Relaxed structures from a DFT study of Ar on Au's site at the 1/2⟨110⟩ 60° dislocation in Au (Fm-3m)

They can include metastable forms and reference structures, such as a clean host or a free molecule. Learned potentials proposed many of the starting structures, and made any amorphous part.

The defect in the dipole's cell (ArAu629), relaxed in PBEsol with the first 423 atoms held:
630
Lattice="43.9403 0 -0.7218 1.2405 28.2963 0.7132 0 0 8.6613" pbc="T T T"
Au 20.598 1.246 -0.286
Au 22.343 3.484 -0.265
Au 42.462 10.467 -0.264
Au 44.093 12.923 -0.321
Au 29.203 5.614 -0.243
Au 34.266 5.583 -0.192
Au 24.117 5.735 -0.234
Au 30.933 7.942 -0.177
Au 25.957 8.037 -0.189
Au 40.888 8.031 -0.162
Au 37.557 10.347 -0.157
Au 39.202 12.779 -0.186
Au 41.219 1.049 -0.068
Au 39.33 5.637 -0.109
Au 35.922 7.942 -0.146
Au 32.637 10.303 -0.128
Au 27.719 10.375 -0.126
Au 42.842 3.41 -0.025
Au 24.541 12.894 -0.036
Au 21.354 15.452 0.074
Au 19.93 20.302 0.224
Au 3.418 10.666 0.269
Au 1.867 8.208 0.388
Au 1.799 15.387 0.369
Au 20.11 27.293 0.397
Au 0.494 5.775 0.713
Au 44.384 24.811 0.692
Au 2.457 1.239 0.805
Au 4.097 3.591 0.917
Au 7.662 1.351 1.085
Au 18.012 1.334 1.193
Au 12.848 1.4 1.218
Au 19.751 3.582 1.217
Au 31.735 5.588 1.218
Au 26.666 5.664 1.198
Au 21.545 5.822 1.233
Au 5.761 5.899 1.224
Au 43.357 8.107 1.224
Au 40.011 10.398 1.245
Au 41.647 12.837 1.196
Au 43.294 15.285 1.17
Au 9.334 3.659 1.262
Au 14.542 3.7 1.284
Au 36.798 5.597 1.295
Au 16.305 5.97 1.303
Au 33.429 7.931 1.283
Au 28.44 7.978 1.257
Au 38.409 7.977 1.301
Au 23.492 8.119 1.263
Au 18.646 8.322 1.307
Au 30.175 10.324 1.317
Au 35.1 10.313 1.308
Au 25.274 10.454 1.323
Au 43.805 1.14 1.448
Au 40.27 3.332 1.357
Au 41.872 5.698 1.374
Au 11.007 5.981 1.366
Au 9.122 8.33 1.445
Au 13.89 8.419 1.369
Au 20.42 10.669 1.357
Au 15.572 10.831 1.417
Au 22.11 13.006 1.426
Au 10.721 10.801 1.496
Au 12.356 13.234 1.533
Au 17.24 13.196 1.471
Au 18.917 15.545 1.533
Au 4.005 22.616 1.545
Au 2.067 27.171 1.468
Au 5.866 10.718 1.619
Au 7.485 13.149 1.627
Au 9.132 15.587 1.625
Au 14.023 15.634 1.564
Au 20.619 17.889 1.6
Au 10.79 18.008 1.618
Au 15.715 18.008 1.606
Au 7.477 20.34 1.625
Au 12.456 20.394 1.639
Au 9.081 22.722 1.625
Au 5.604 24.982 1.56
Au 7.237 27.334 1.633
Au 4.296 8.295 1.67
Au 4.246 15.476 1.737
Au 5.88 17.917 1.686
Au 2.531 20.204 1.712
Au 17.445 20.357 1.665
Au 14.144 22.739 1.703
Au 19.211 22.674 1.725
Au 10.732 25.063 1.705
Au 0.971 10.565 1.813
Au 2.598 13.026 1.765
Au 0.98 17.745 1.847
Au 20.953 24.951 1.775
Au 15.841 25.058 1.786
Au 12.407 27.382 1.825
Au 17.54 27.356 1.858
Au 43.414 27.073 2.108
Au 1.488 3.501 2.22
Au 3.093 5.848 2.314
Au 5.052 1.319 2.366
Au 20.598 1.246 2.601
Au 10.262 1.38 2.627
Au 22.343 3.484 2.622
Au 6.723 3.623 2.591
Au 29.203 5.614 2.644
Au 42.462 10.467 2.623
Au 44.093 12.923 2.566
Au 44.024 20.101 2.555
Au 15.429 1.388 2.66
Au 11.938 3.695 2.737
Au 17.148 3.66 2.698
Au 34.266 5.583 2.695
Au 24.117 5.735 2.653
Au 18.942 5.908 2.709
Au 30.933 7.942 2.711
Au 35.922 7.942 2.741
Au 25.957 8.037 2.698
Au 40.888 8.031 2.725
Au 21.054 8.219 2.725
Au 37.557 10.347 2.73
Au 39.202 12.779 2.701
Au 41.219 1.049 2.819
Au 39.33 5.637 2.779
Au 8.383 5.939 2.796
Au 13.651 5.997 2.784
Au 11.514 8.386 2.846
Au 16.263 8.397 2.781
Au 32.637 10.303 2.759
Au 27.719 10.375 2.761
Au 22.843 10.556 2.78
Au 17.998 10.77 2.828
Au 42.842 3.41 2.863
Au 13.146 10.839 2.897
Au 24.541 12.894 2.851
Au 19.678 13.114 2.891
Au 14.798 13.238 2.943
Au 1.439 22.538 2.922
Au 3.031 24.902 2.941
Au 6.713 8.3 2.967
Au 8.297 10.752 2.992
Au 9.92 13.196 3.019
Au 21.354 15.452 2.961
Au 11.576 15.624 3.033
Au 16.472 15.608 2.99
Au 18.173 17.963 3.049
Au 6.548 22.679 3.028
Au 4.653 27.264 2.984
Au 5.044 13.1 3.134
Au 6.69 15.538 3.118
Au 8.333 17.971 3.086
Au 13.252 18.023 3.052
Au 4.998 20.283 3.091
Au 19.93 20.302 3.111
Au 9.963 20.378 3.069
Au 14.952 20.387 3.098
Au 11.613 22.74 3.112
Au 8.168 25.039 3.072
Au 3.418 10.666 3.156
Au 3.428 17.845 3.199
Au 16.676 22.719 3.165
Au 18.393 25.019 3.232
Au 13.289 25.069 3.204
Au 9.827 27.364 3.191
Au 1.867 8.208 3.275
Au 1.799 15.387 3.256
Au 20.11 27.293 3.284
Au 14.975 27.384 3.3
Au 0.494 5.775 3.6
Au 44.384 24.811 3.579
Au 2.457 1.239 3.692
Au 4.097 3.591 3.804
Au 7.662 1.351 3.972
Au 18.012 1.334 4.08
Au 12.848 1.4 4.105
Au 19.751 3.582 4.104
Au 9.334 3.659 4.149
Au 31.735 5.588 4.105
Au 26.666 5.664 4.085
Au 21.545 5.822 4.12
Au 5.761 5.899 4.111
Au 28.44 7.978 4.144
Au 43.357 8.107 4.111
Au 40.011 10.398 4.132
Au 41.647 12.837 4.083
Au 43.294 15.285 4.057
Au 40.27 3.332 4.244
Au 14.542 3.7 4.171
Au 36.798 5.597 4.182
Au 16.305 5.97 4.191
Au 33.429 7.931 4.17
Au 38.409 7.977 4.188
Au 23.492 8.119 4.15
Au 18.646 8.322 4.194
Au 30.175 10.324 4.204
Au 35.1 10.313 4.195
Au 25.274 10.454 4.21
Au 20.42 10.669 4.245
Au 43.805 1.14 4.335
Au 41.872 5.698 4.261
Au 11.007 5.981 4.253
Au 9.122 8.33 4.332
Au 13.89 8.419 4.257
Au 15.572 10.831 4.304
Au 22.11 13.006 4.313
Au 10.721 10.801 4.383
Au 12.356 13.234 4.42
Au 17.24 13.196 4.358
Au 18.917 15.545 4.42
Au 4.005 22.616 4.433
Au 5.604 24.982 4.447
Au 2.067 27.171 4.355
Au 5.866 10.718 4.506
Au 7.485 13.149 4.514
Au 9.132 15.587 4.512
Au 14.023 15.634 4.451
Au 20.619 17.889 4.487
Au 10.79 18.008 4.505
Au 15.715 18.008 4.493
Au 7.477 20.34 4.512
Au 12.456 20.394 4.526
Au 9.081 22.722 4.512
Au 7.237 27.334 4.52
Au 4.296 8.295 4.557
Au 4.246 15.476 4.624
Au 5.88 17.917 4.573
Au 2.531 20.204 4.599
Au 17.445 20.357 4.552
Au 14.144 22.739 4.59
Au 19.211 22.674 4.612
Au 10.732 25.063 4.592
Au 0.971 10.565 4.7
Au 2.598 13.026 4.652
Au 0.98 17.745 4.734
Au 20.953 24.951 4.662
Au 15.841 25.058 4.673
Au 12.407 27.382 4.712
Au 17.54 27.356 4.746
Au 43.414 27.073 4.996
Au 1.488 3.501 5.107
Au 3.093 5.848 5.201
Au 5.052 1.319 5.253
Au 44.024 20.101 5.442
Au 20.598 1.246 5.488
Au 10.262 1.38 5.514
Au 15.429 1.388 5.547
Au 22.343 3.484 5.51
Au 6.723 3.623 5.478
Au 29.203 5.614 5.531
Au 24.117 5.735 5.54
Au 42.462 10.467 5.51
Au 44.093 12.923 5.453
Au 11.938 3.695 5.624
Au 17.148 3.66 5.586
Au 34.266 5.583 5.582
Au 18.942 5.908 5.596
Au 30.933 7.942 5.598
Au 35.922 7.942 5.628
Au 25.957 8.037 5.586
Au 40.888 8.031 5.612
Au 21.054 8.219 5.612
Au 32.637 10.303 5.647
Au 37.557 10.347 5.617
Au 27.719 10.375 5.648
Au 39.202 12.779 5.588
Au 41.219 1.049 5.706
Au 39.33 5.637 5.666
Au 8.383 5.94 5.683
Au 13.651 5.997 5.671
Au 11.514 8.386 5.733
Au 16.263 8.397 5.668
Au 22.843 10.556 5.667
Au 17.998 10.77 5.715
Au 24.541 12.894 5.738
Au 42.842 3.41 5.75
Au 13.145 10.839 5.784
Au 19.678 13.114 5.778
Au 14.798 13.238 5.83
Au 21.354 15.452 5.848
Au 1.439 22.538 5.809
Au 3.031 24.902 5.828
Au 6.713 8.3 5.855
Au 8.297 10.752 5.879
Au 9.92 13.196 5.906
Au 11.576 15.624 5.92
Au 16.472 15.608 5.877
Au 13.252 18.023 5.939
Au 18.173 17.963 5.936
Au 6.548 22.679 5.916
Au 4.653 27.264 5.871
Au 3.418 10.666 6.043
Au 5.044 13.1 6.021
Au 6.69 15.538 6.005
Au 8.333 17.971 5.973
Au 4.998 20.283 5.978
Au 19.93 20.302 5.998
Au 9.963 20.378 5.956
Au 14.952 20.387 5.985
Au 11.613 22.74 5.999
Au 8.168 25.039 5.959
Au 1.799 15.387 6.143
Au 3.428 17.845 6.086
Au 16.676 22.719 6.052
Au 18.393 25.019 6.119
Au 13.289 25.069 6.091
Au 9.827 27.364 6.078
Au 1.867 8.208 6.162
Au 20.11 27.293 6.171
Au 14.975 27.384 6.187
Au 0.494 5.775 6.487
Au 44.384 24.811 6.466
Au 2.457 1.239 6.579
Au 4.097 3.591 6.692
Au 7.662 1.351 6.859
Au 43.294 15.285 6.944
Au 18.012 1.334 6.968
Au 12.848 1.4 6.992
Au 19.751 3.582 6.991
Au 9.334 3.659 7.037
Au 31.735 5.588 6.992
Au 26.666 5.664 6.973
Au 21.545 5.822 7.007
Au 5.761 5.899 6.998
Au 28.44 7.978 7.031
Au 23.492 8.119 7.038
Au 43.357 8.107 6.999
Au 40.011 10.398 7.019
Au 41.647 12.837 6.971
Au 40.27 3.332 7.131
Au 14.542 3.7 7.058
Au 36.798 5.597 7.069
Au 41.872 5.698 7.149
Au 11.007 5.981 7.14
Au 16.305 5.97 7.078
Au 33.429 7.931 7.057
Au 38.409 7.977 7.075
Au 18.646 8.322 7.081
Au 13.89 8.419 7.144
Au 30.175 10.324 7.091
Au 35.1 10.313 7.083
Au 25.274 10.454 7.098
Au 20.42 10.669 7.131
Au 43.805 1.14 7.223
Au 9.122 8.33 7.219
Au 15.572 10.831 7.191
Au 22.11 13.006 7.2
Au 17.24 13.196 7.245
Au 2.067 27.171 7.242
Au 10.721 10.801 7.27
Au 12.356 13.234 7.307
Au 18.917 15.545 7.307
Au 14.023 15.634 7.338
Au 4.005 22.616 7.32
Au 5.604 24.982 7.334
Au 4.296 8.295 7.444
Au 5.866 10.718 7.393
Au 7.485 13.149 7.402
Au 9.132 15.587 7.399
Au 20.619 17.889 7.374
Au 10.79 18.008 7.392
Au 15.715 18.008 7.38
Au 7.477 20.34 7.399
Au 12.456 20.394 7.413
Au 17.445 20.357 7.439
Au 9.081 22.722 7.399
Au 7.237 27.334 7.407
Au 2.598 13.026 7.539
Au 4.246 15.476 7.511
Au 5.88 17.917 7.461
Au 2.531 20.204 7.486
Au 14.144 22.739 7.477
Au 19.211 22.674 7.499
Au 20.953 24.951 7.549
Au 10.732 25.063 7.479
Au 0.971 10.565 7.586
Au 0.98 17.745 7.621
Au 15.841 25.058 7.56
Au 12.407 27.382 7.599
Au 17.54 27.356 7.633
Au 43.414 27.073 7.883
Au 1.488 3.502 7.994
Au 5.052 1.319 8.14
Au 3.093 5.848 8.088
Au 44.024 20.101 8.33
Au 10.262 1.38 8.401
Au 15.429 1.388 8.434
Au 6.723 3.623 8.365
Au 11.938 3.695 8.511
Au 17.148 3.66 8.472
Au 18.942 5.908 8.483
Au 21.054 8.219 8.499
Au 8.383 5.939 8.569
Au 13.651 5.997 8.558
Au 11.514 8.386 8.62
Au 16.263 8.397 8.555
Au 22.843 10.556 8.554
Au 17.998 10.77 8.602
Au 6.713 8.3 8.741
Au 13.146 10.839 8.671
Au 19.678 13.114 8.665
Au 14.798 13.238 8.717
Au 1.439 22.538 8.695
Au 3.031 24.902 8.715
Au 8.297 10.752 8.766
Au 9.92 13.196 8.793
Au 11.576 15.624 8.807
Au 16.472 15.608 8.764
Au 13.252 18.023 8.826
Au 18.173 17.963 8.823
Au 9.963 20.378 8.843
Au 6.548 22.679 8.802
Au 8.168 25.039 8.846
Au 4.653 27.264 8.757
Au 5.044 13.1 8.908
Au 6.69 15.538 8.892
Au 8.333 17.971 8.86
Au 4.998 20.283 8.865
Au 14.952 20.387 8.872
Au 11.613 22.74 8.886
Au 16.676 22.719 8.939
Au 3.428 17.845 8.973
Au 18.393 25.019 9.006
Au 13.289 25.069 8.977
Au 9.827 27.364 8.965
Au 14.975 27.384 9.074
Au 30.911 0.925 -0.365
Au 25.758 1.069 -0.351
Au 36.062 0.983 -0.254
Au 32.592 3.247 -0.273
Au 27.491 3.325 -0.307
Au 37.707 3.292 -0.151
Au 40.85 15.209 -0.202
Au 42.477 17.644 -0.223
Au 29.415 12.725 -0.065
Au 34.318 12.689 -0.103
Au 35.978 15.118 -0.09
Au 37.606 17.559 -0.067
Au 39.207 19.998 -0.051
Au 31.092 15.077 -0.015
Au 26.215 15.233 0.035
Au 32.774 17.437 0.027
Au 27.903 17.582 0.096
Au 23.059 17.784 0.144
Au 34.423 19.924 0.07
Au 29.689 19.96 0.141
Au 24.853 20.118 0.197
Ar 32.309 22.329 0.178
Au 26.827 22.438 0.225
Au 37.62 22.389 0.153
Au 28.674 24.693 0.244
Au 34.111 24.671 0.189
Au 21.74 22.598 0.272
Au 23.506 24.869 0.309
Au 30.423 26.963 0.279
Au 35.673 26.989 0.321
Au 25.254 27.12 0.335
Au 39.199 24.721 0.374
Au 42.783 22.473 0.581
Au 40.828 27.023 0.558
Au 33.462 0.92 1.116
Au 28.336 0.994 1.069
Au 23.178 1.156 1.122
Au 30.05 3.268 1.145
Au 35.138 3.256 1.224
Au 24.92 3.4 1.152
Au 38.631 1 1.295
Au 36.762 12.731 1.305
Au 38.411 15.164 1.303
Au 40.037 17.589 1.309
Au 41.607 20.019 1.261
Au 31.865 12.684 1.363
Au 26.974 12.798 1.392
Au 33.541 15.063 1.395
Au 35.19 17.507 1.433
Au 28.648 15.143 1.455
Au 23.786 15.341 1.501
Au 30.323 17.479 1.504
Au 36.808 19.984 1.474
Au 25.487 17.681 1.567
Au 32.039 19.776 1.578
Au 27.28 20.032 1.615
Au 35.104 22.351 1.58
Au 22.4 20.21 1.657
Au 29.368 22.374 1.654
Au 40.16 22.424 1.744
Au 24.272 22.514 1.691
Au 31.2 24.673 1.704
Au 36.607 24.694 1.714
Au 26.073 24.783 1.717
Au 33.014 26.877 1.705
Au 27.833 27.033 1.741
Au 22.68 27.209 1.812
Au 38.22 26.991 1.875
Au 41.779 24.745 1.997
Au 30.91 0.921 2.521
Au 25.754 1.071 2.534
Au 36.019 0.941 2.637
Au 32.591 3.245 2.614
Au 27.488 3.329 2.577
Au 37.697 3.279 2.739
Au 40.85 15.209 2.685
Au 42.478 17.643 2.664
Au 29.415 12.725 2.822
Au 34.319 12.685 2.782
Au 35.979 15.12 2.8
Au 37.609 17.565 2.82
Au 39.195 20.006 2.841
Au 31.09 15.076 2.873
Au 26.217 15.238 2.923
Au 32.778 17.415 2.93
Au 34.411 19.953 2.932
Au 27.91 17.587 2.984
Au 23.058 17.783 3.03
Au 29.68 19.956 3.029
Au 33.815 24.526 3.021
Au 24.849 20.116 3.084
Au 31.933 22.292 3.1
Au 26.782 22.432 3.12
Au 37.58 22.389 3.076
Au 28.626 24.709 3.138
Au 21.733 22.597 3.155
Au 23.504 24.868 3.194
Au 35.558 26.889 3.212
Au 30.4 26.988 3.187
Au 25.251 27.12 3.22
Au 39.156 24.712 3.269
Au 40.803 27.015 3.449
Au 42.787 22.472 3.463
Au 33.45 0.906 4
Au 28.324 1.014 3.96
Au 23.178 1.156 4.01
Au 30.051 3.267 4.03
Au 24.92 3.4 4.04
Au 35.134 3.249 4.11
Au 41.607 20.016 4.145
Au 38.605 0.978 4.177
Au 36.763 12.729 4.192
Au 38.411 15.167 4.19
Au 40.036 17.589 4.195
Au 31.864 12.685 4.251
Au 26.974 12.798 4.279
Au 33.548 15.047 4.283
Au 28.648 15.146 4.342
Au 35.197 17.535 4.314
Au 23.786 15.34 4.388
Au 30.33 17.498 4.394
Au 32.069 19.85 4.436
Au 36.777 20.015 4.366
Au 34.688 22.323 4.441
Au 25.487 17.679 4.453
Au 27.278 20.026 4.503
Au 22.398 20.208 4.545
Au 29.339 22.373 4.528
Au 40.179 22.423 4.624
Au 24.244 22.512 4.583
Au 31.228 24.637 4.557
Au 36.438 24.596 4.583
Au 26.056 24.783 4.608
Au 33.002 26.86 4.602
Au 27.82 27.039 4.632
Au 22.678 27.209 4.699
Au 38.146 26.936 4.755
Au 41.784 24.746 4.877
Au 30.905 0.922 5.409
Au 25.755 1.068 5.424
Au 36.012 0.934 5.517
Au 32.587 3.246 5.499
Au 27.489 3.327 5.471
Au 37.694 3.276 5.619
Au 40.851 15.208 5.572
Au 42.478 17.642 5.551
Au 29.414 12.726 5.709
Au 34.319 12.685 5.674
Au 35.979 15.12 5.68
Au 37.608 17.568 5.705
Au 39.199 20.001 5.719
Au 31.089 15.078 5.758
Au 26.218 15.238 5.81
Au 32.776 17.421 5.784
Au 27.911 17.587 5.87
Au 23.058 17.783 5.918
Au 34.414 19.946 5.873
Au 29.679 19.956 5.921
Au 31.938 22.272 5.906
Au 37.603 22.385 5.9
Au 24.849 20.116 5.971
Au 26.781 22.433 5.992
Au 21.734 22.597 6.049
Au 33.802 24.508 6.015
Au 28.625 24.711 6.013
Au 30.397 26.988 6.036
Au 39.189 24.71 6.139
Au 23.504 24.868 6.084
Au 35.546 26.877 6.092
Au 25.251 27.119 6.11
Au 40.82 27.018 6.326
Au 42.786 22.471 6.353
Au 33.448 0.918 6.879
Au 28.335 0.992 6.85
Au 23.179 1.155 6.897
Au 30.048 3.269 6.919
Au 24.921 3.399 6.926
Au 35.134 3.254 6.991
Au 41.608 20.015 7.031
Au 38.636 1 7.059
Au 31.865 12.685 7.138
Au 36.763 12.731 7.079
Au 38.411 15.165 7.076
Au 40.037 17.588 7.082
Au 26.974 12.798 7.166
Au 28.647 15.144 7.229
Au 33.541 15.064 7.171
Au 35.191 17.505 7.196
Au 36.811 19.985 7.248
Au 23.786 15.341 7.274
Au 30.323 17.48 7.284
Au 25.487 17.681 7.34
Au 32.047 19.784 7.296
Au 35.089 22.342 7.301
Au 27.279 20.033 7.392
Au 22.4 20.21 7.433
Au 29.366 22.376 7.396
Au 31.2 24.665 7.412
Au 36.624 24.679 7.45
Au 40.177 22.423 7.515
Au 24.273 22.515 7.473
Au 26.073 24.783 7.5
Au 32.999 26.867 7.491
Au 27.832 27.031 7.526
Au 38.234 26.986 7.632
Au 22.68 27.209 7.586
Au 41.792 24.745 7.768
